| crystal | space group | system | theory | remark | surface energy per unit area [J m⁻²] |
|---|---|---|---|---|---|
| GeSc2Te (11-20) | R3m | 5.9 Å thick film | MS-B86bl | doubtful: it includes the strain energy of another functional's geometry | 1.11 |
| LiC2HO2 | P-1 | (010) surface, 9.4 Å film | PET-OMAD-S (machine-learned potential) | - | 0.31 |
| Mg4Pt2Ga3 | C2/m | (001) surface, 10.9 Å film | MACE-MPA-0 (machine-learned potential) | - | 0.80 |
| Ga2GeTe (110) | I-42d | 8.4 Å thick film | WC | doubtful: it includes the strain energy of another functional's geometry | 0.59 |
| CsIBr2 | R-3m | (11-20) surface, 12.8 Å film | vdW-DF3-opt1 | - | 0.18 |
| SrMg2O3 | Immm | (010) surface, 8.3 Å film | HISS+SOC | doubtful: it includes the strain energy of another functional's geometry | 1.06 |
| Al2Co3Ti (010) | Cmmm | 18.3 Å thick film | PET-OMat-S (machine-learned potential) | - | 2.06 |
| Al2Ge2O7 (010) | P2_1/c | 14.4 Å thick film | DFT-HSE06 | doubtful: it includes the strain energy of another functional's geometry | 1.09 |
| MgHf2In3 | Cmmm | (100) surface, 4.2 Å film | PET-OMAD-S (machine-learned potential) | - | 1.41 |
| Bi2CaIn3 (001) | C2/c | 17.9 Å thick film | HSE12 | doubtful: it includes the strain energy of another functional's geometry | 0.38 |
| VW2Si6 | Immm | (010) surface, 7.8 Å film | DFT-PBEsol | - | 2.65 |
| NbV5W4 (110) | P4/mmm | 8.6 Å thick film | DFT-HSE06 | doubtful: it includes the strain energy of another functional's geometry | 3.02 |
| Mo4V (100) | C2/m | 12.6 Å thick film | r2SCAN+SOC | - | 3.09 |
| Pt5Rh6Ta (010) | Cmmm | 11.6 Å thick film | DFT-r2SCAN | - | 2.18 |
| MgRb2Se4Zn2 (010) | C2/m | 8.0 Å thick film | DFT-r2SCAN | - | 0.48 |
| CrFe3Ir4 (100) | I4/mmm | 7.5 Å thick film | DFT-PBEsol | doubtful | 3.21 |
| Cu2PSe4 (101) | I-42m | 4.8 Å thick film | HISS | doubtful: it includes the strain energy of another functional's geometry | 0.17 |
| Fe3Co2Pd | P4/mmm | (110) surface, 5.8 Å film | DFT-PBEsol | - | 2.49 |
| Au4Cu2Zn3 (010) | C2/m | 5.7 Å thick film | DFT-r2SCAN | - | 1.25 |
| CrMo2N4V (11-20) | P3m1 | 5.5 Å thick film | DFT-r2SCAN | - | 2.70 |
| MnIr4 | I4/m | (110) surface, 12.7 Å film | DFT-HSE06 | not the ground state; doubtful: it includes the strain energy of another functional's geometry | 3.28 |
| PbSbO2I | P21/m | (110) surface, 11.0 Å film | DFT-r2SCAN | doubtful: it includes the strain energy of another functional's geometry | 0.34 |
| LuPb2 (101) | I4/mmm | 10.9 Å thick film | DFT-PBEsol | - | 0.76 |
| Ag2AuIn | P3m1 | (11-20) surface, 7.5 Å film | DFT-r2SCAN | - | 0.65 |
| BaBiLi (11-20) | P6_3/mmc | 9.9 Å thick film | revTPSS | doubtful: it includes the strain energy of another functional's geometry | 0.62 |
| Fe2Mn5 (100) | C2/c | 10.7 Å thick film | MEAM (force field) | - | 1.70 |
| GaSi3Y3 (010) | Imm2 | 10.4 Å thick film | HISS | doubtful: it includes the strain energy of another functional's geometry | 1.63 |
| CaPb | P4/mmm | (110) surface, 20.1 Å film | SOGGA | doubtful: it includes the strain energy of another functional's geometry | 0.59 |
| Ag2Cu7 (110) | Immm | 8.4 Å thick film | PET-OMat-S (machine-learned potential) | - | 1.19 |
| BiGePd (100) | C2/m | 8.8 Å thick film | MACE-MPA-0 (machine-learned potential) | - | 0.45 |
| InSbSn (11-20) | R3m | 6.3 Å thick film | DFT (LDA) | doubtful: it includes the strain energy of another functional's geometry | 0.42 |
| CdCl6CrTl (11-20) | P312 | 9.7 Å thick film | r2SCAN+rVV10 | doubtful: it includes the strain energy of another functional's geometry | 0.36 |